First-principles data

- W(001)/orthorhombic Hf0.5Zr0.5O2/W(001) stack, O vacancy (2.0 Å into the orthorhombic Hf0.5Zr0.5O2 from the electrode's outer plane that the polarization points towards; nearest its centre are W at 2.0 Å, O at 2.1 Å and Hf at 2.2 Å) in a stack: PBEsol on r²SCAN geometries (remark: atoms' shifts narrowly missed their lab check; one small model of the interface) initial-state contribution to the defect-induced W 4f binding-energy shift of an atom 2.0 Å from the defect's center -0.23 eV, initial-state contribution to the defect-induced O 1s binding-energy shift of an atom 2.1 Å from the defect's center 0.14 eV, initial-state contribution to the defect-induced Hf 4f binding-energy shift of an atom 2.2 Å from the defect's center -0.12 eV, initial-state contribution to the defect-induced Hf 4f binding-energy shift of an atom 2.3 Å from the defect's center -0.09 eV, initial-state O 1s BE shift due to the defect for the atom with the lower of 2 distinct values 2.8 Å from its center -0.06 eV, defect-induced O 1s XPS binding energy shift in the initial-state approximation for the one atom of the higher-valued of 2 types located 2.8 Å from the center of the defect 0.05 eV
- reactant complex of the gas-phase protolysis Ti(NH2)CpCl2 + NH3 → Ti(NH2)2CpCl + HCl, singlet: r²SCAN-D4//ωB97X-D3(BJ) (remark: not checked against measurements) enthalpy relative to the separated reactants at 298 K -18.9 kJ/mol
- one Mn atom adsorbed on 2% biaxially tensile-strained free-standing pristine graphene: r²SCAN+rVV10 (remark: not checked against measurements; assumes that the spin changes freely) out-of-plane migration barrier through the layer from the landing site 7.65 eV
- ordered Hf0.5Zr0.5O2 in Pc, monoclinic, Al–Ti defect pair (Al_Zr–Ti_Hf), polar orthorhombic phase, Hf and Zr in alternate (001) planes, charge -2, spin 1/2, about C1 symmetry, nucleus: Zr with 7 O at 2.05 to 2.23 Å, 3.4 Å from the atom with the most spin: DD-PBE0 on HSE06 geometries (remark: hardly checked against measurements for such a metal; the isotropic part lacks core polarization) ⁹¹Zr anisotropic hyperfine coupling constant b (A∥ = a + 2b) 0.28 MHz
- β-Ga2O3, Fe–Zn defect pair (Fe_Ga–Zn_Ga), charge -1, spin 5/2, on the Ga site with 4 O at a mean 1.84 Å and the Ga site with 6 O at a mean 2.00 Å, about C1 symmetry, nucleus: O with 3 Ga at 1.85 to 2.09 Å and 1 Fe at 2.15 Å, 2.15 Å from the atom with the most spin: hybrid DFT (HSE06) p-orbital spin population in the atom's PAW sphere 0.052 electrons
- clean α-Al2O3(0001), Cl atom (bonded to P; one of 3 alike) of intact adsorbed PCl3, coverage 0.73 per nm²: r²SCAN ΔSCF on r²SCAN+rVV10 geometries (remark: its lab check passed, but had no case like this; at best metastable, as a reacted form is lower; less sure, as electrons probably drifted into a level that the hole pulls down) Cl 2p3/2 binding energy (referenced to the vacuum level of the adsorbate-free surface, calibrated to one measured line) 206.29 eV
- Ge(001) surface with a 2×1 surface unit cell and H termination, reaction GeH4(g) + H* → GeH3* + H2(g) (exchange with a surface group; the molecule's Ge atom gives one of its own H atoms to the leaving group, and takes the surface's) at a surface Sn atom next to Ge, 2.56 nm² cell: transition-state theory on RPBE//r²SCAN+rVV10 (remark: not checked against measurements) log10 of the reaction rate per free site in s⁻¹ from the gas at 1 Torr and 300 °C -14.3, log10 of the reaction rate per free site in s⁻¹ from the gas at 1 Torr and 400 °C -11.4, log10 of the reaction rate per free site in s⁻¹ from the gas at 1 Torr and 500 °C -9.3
- V_O–H complex near the Si(001)/Si4O5N2 interface, 0.6 Å into the amorphous Si4O5N2 from interface 1: DFT (r2SCAN) (remark: one site in one model; not checked against measurements) defect passivation energy with chemical potentials set by H2 molecules (Fermi energy at Si midgap, negative if exothermic) -0.84 eV
- clean AlN(10-10), N atom (bonded to 2 C and Hf) of intact adsorbed Hf(NMe2)4, coverage 0.59 per nm²: HSE06 ΔSCF on r²SCAN+rVV10 geometries (remark: its lab check passed, but had no case like this; partly dissociated, with a bond stretched by over 18%) N 1s binding energy (referenced to the vacuum level of the adsorbate-free surface, calibrated to one measured line) 403.08 eV, N 1s CLS relative to the substrate component 1.96 eV
- In_Si near the interface of an a-SiO2 layer on a-InGaZnO4 (model #2), 0.3 Å into the amorphous SiO2 from interface 1, at a site bonded to 4 O: hybrid DFT (HSE06) (remark: one site in one model; this method missed its lab check) isotropic 17O hyperfine parameter at the most spin-polarized atom in charge state 0 -48.1 MHz
- SnF4(001) facet, ligand transfer F* + AlCl(CH3)2 → CH3* + AlFCl(CH3), which hands CH3 to a top Sn atom (originally bonded to 6 F), 1.65 nm² cell: rev-vdW-DF2//r²SCAN+rVV10 (remark: r2SCAN+rVV10 missed its lab check on barriers; a higher saddle may lie on the way; the barrier may be largely the molecule's release from another site) activation energy from the adsorbed state 0.59 eV, E_TS − E_separated reactants -0.12 eV, reverse barrier from the adsorbed products 2.70 eV, effective activation energy E_a,eff (largest uphill climb from any state to a later one, desorption included) 0.91 eV
- TiAlN2 in I41/amd, P trapped at a vacancy of Ti, P next to 3 N, one Al atom moved from its own site to a site of Ti: DFT (r2SCAN) minimum P-N distance 1.76 Å, P–vacancy distance (vacancy on the nearest ideal Al site) 0.39 Å
- HfSiO4 in non-crystalline form, reaction Si-O + CH3OH → Si-OCH3 + H-O of one molecule with one Si-O bond, at one 1.66 Å bond picked as typical, with the attacked Si bonded to 4 O, and the leaving O to 1 Si and 2 Hf at angles of 100° and 101° to the bond, at the transition state: r²SCAN+rVV10 (remark: a learned potential made the glass; the highest of 2 saddles; a higher saddle may lie on the way) imag. freq. (rest of host fixed) 951 1/cm, distance between the attacked Si and the leaving O 1.78 Å, distance of the molecule's oxygen atom from the attacked silicon atom 1.83 Å, O–H distance (O from the molecule, H the transferred atom) 1.38 Å, distance between the leaving O and the transferred H 1.09 Å
- Rh(CH3C(O)CHC(CH2)O)(C2H4)2/Rh(100) adsorption system: rev-vdW-DF2 (remark: some starts fell apart, so it may be short-lived) shortest adsorbate-surface Rh-Rh bond length 2.54 Å, smallest bond length between C of the adsorbate and Rh of the surface 2.12 Å, smallest bond length between H of the adsorbate and Rh of the surface 1.82 Å, smallest bond length between O of the adsorbate and Rh of the surface 2.13 Å, adsorbate C–H bond length 1.18 Å, longest intra-adsorbate Rh-C bond length 2.19 Å
- wurtzite GaN in P63mc, Sn on Ga's site next to interstitial F, charge +1, spin 1/2, about C1 symmetry, nucleus: Ga with 4 N at 1.94 to 1.95 Å, 1.95 Å from the atom with the most spin: r²SCAN on HSE06 geometries (remark: the isotropic part lacks core polarization; in a test radical the isotropic part was over 25% off the all-electron value) A_iso(⁶⁹Ga) -76.9 MHz, axial hyperfine coupling constant b of ⁶⁹Ga (with A∥ = a + 2b) -2.43 MHz
- β-Si3N4(10-10) with 4.5 NH2 and 4.5 NH per nm², band of the rock of NH2 bonded to Si (the higher in wavenumber of 2 such; one mode per cell) at the reacting site after the step N-H* + Hf(NMe2)4 → N-Hf(NMe2)3* + HNMe2, 1.3 nm² cell: r²SCAN+rVV10 (remark: not checked against measurements; the product may have lower forms) per-cell infrared absorption intensity for light polarized normal to the surface 0.1 km/mol
- hydroxylated rutile-phase SnO2(110) bearing 4.7 terminal and 4.7 bridging OH groups per nm², reaction O-H* + SnMe(NMe2)3 → O-Sn(NMe2)3* + CH4 (first ligand exchange), 1.29 nm² cell: RPBE//r²SCAN+rVV10 (remark: r2SCAN+rVV10 missed its lab check on barriers; a barrierless path may exist; a lower path may exist; charge probably enters the slab's conduction band, so it's sensitive to the k-mesh and method; sensitive to the slab's thickness) activation energy from the adsorbed state 2.02 eV, maximum uphill energy along the full pathway through desorption, from any state to any later one 2.47 eV
- reaction 27 HfSi(s) + Hf(CH3O)(MeCp)2(CH3)(g) → 27/2 HfSi2(s) + 1/2 HfO2(s) + 14 HfC(s) + 10 H2(g): optB88-vdW//rev-vdW-DF2 (remark: this method missed its lab check, putting depositions too far uphill) reaction energy without zero-point or thermal corrections -9.36 eV, Gibbs free energy of reaction at 200 °C and 1 bar partial pressure of each gas -16.67 eV, Gibbs free energy of reaction at 300 °C and 1 bar partial pressure of each gas -17.63 eV, Gibbs free energy of reaction at 400 °C and 1 bar partial pressure of each gas -18.65 eV
- h-BN, C–vacancy defect pair (C_B–Va_B), at the measured lattice, charge -2, atom: C with 3 N at 1.28 to 1.43 Å, part of the defect: HSE06 ΔSCF on r²SCAN geometries (remark: such values missed their lab check) C 1s core-level binding energy shift relative to substitutional C on the N site in charge state -1 6.63 eV
- a-InGaZnO (In:Ga:Zn = 2:1:3), O atom (bonded to 2 In and 2 Zn; 2.52 Å from the defect) at an O vacancy holding one H (charge +1; as H on metal; the missing O was bonded to 4 In; nearest metals In at 2.1 Å, In at 2.2 Å, In at 2.4 Å, In at 2.7 Å and Zn at 3.0 Å): HSE06 on r²SCAN geometries (remark: such values missed their lab check; a learned potential made the glass) ¹⁷O quadrupole coupling C_Q (eQV_zz/h) -1.81 MHz
- Al7BN8 in Cm, monoclinic, interstitial Co (Co_i), an ordered alloy: DD-RSH-CAM (remark: a lower state may be missing; this method missed its lab check on levels) ZPL energy for electron capture by the +2 charge state 3.90 eV, Franck-Condon shift d_FC for capture of an electron by a center of charge +2 1.53 eV, free-to-bound emission peak (radiative electron capture, initial q = +2) 2.37 eV, FWHM at 300 K of the luminescence from electron capture by a centre of charge +2 0.79 eV
- Sn-doped Σ7 (321)[-111] symmetric tilt grain boundary in fcc Ir, substituting for Ir 2.0 Å from the boundary plane, one solute atom per 0.83 nm²: DFT (r2SCAN) (remark: this method missed its lab check) dopant or impurity segregation energy, bulk Ir substitutional site as zero (negative if trapped) -0.50 eV
- intergranular palladium diffusion along the Σ3(111)[1-10] symmetrical tilt boundary in fcc copper: DFT (r2SCAN) (remark: this method missed its lab check) migration energy of the substitutional palladium–copper vacancy complex along [1-10] 0.88 eV, migration energy of the substitutional palladium–copper vacancy complex along [11-2] 0.88 eV
- solid Cd(tmeda)(C8H4F3O2S)2 (C8H4F3O2S has SMILES O=C(C=C([O-])C(F)(F)F)c1cccs1), molecular crystal, space group P21/c, 4 formula units per primitive cell: rev-vdW-DF2 calculated density 1.704 g cm⁻³, unique-axis cell parameter 8.103 Å